rev-vdW-DF2 run on the reaction Ni(EtCp)2* → Ni(EtCp)* + (EtCp)* on Ni/Si-terminated NiSi(111) precovered with 3.9 CH3 per nm², 1.54 nm² cell (remark: this method missed its lab check on clean surfaces' barriers; a lower path may have been missed; any barrier to entering the layer is left out; DFT didn't follow the whole path) finished: apparent activation barrier, referenced to the gas-phase reactant = -0.33 eV
optB88-vdW//rev-vdW-DF2 run on the reaction Ru(PhEt)(chd)* → Ru(cyclo[CH2CHCHCHCHCH])(PhEt)* + H* on Ru(0001) precovered with 7.5 CO per nm², 1.59 nm² cell, PhEt: ethylbenzene, chd: 1,3-cyclohexadiene (remark: the same calculation in rev-vdW-DF2 missed its lab check on clean surfaces' barriers; any barrier to entering the layer is left out) finished: apparent activation barrier, referenced to the gas-phase reactant = -1.39 eV
RPBE//rev-vdW-DF2 run on H2O* dissociation to OH* + H* on CH2CHCH2/Mo(321) with 2.7 CH2CHCH2 species/nm², in-plane cell area 1.11 nm² (remark: any barrier to entering the layer is left out) finished: apparent activation barrier, referenced to the gas-phase reactant = 0.35 eV
rev-vdW-DF2 run on the reaction HCOOH* → HCO* + OH* on Ir(211) precovered with 1.6 acac per nm², 1.82 nm² cell, acac: acetylacetonate (remark: this method missed its lab check on clean surfaces' barriers; the layer has a lower arrangement that the search missed; counts from the reactant's rearranged layer; the top may be too high, as its layer is in a higher form than the reactant's; the search may have missed a lower arrangement of the layer; any barrier to entering the layer is left out) finished: apparent activation barrier, referenced to the gas-phase reactant = -0.33 eV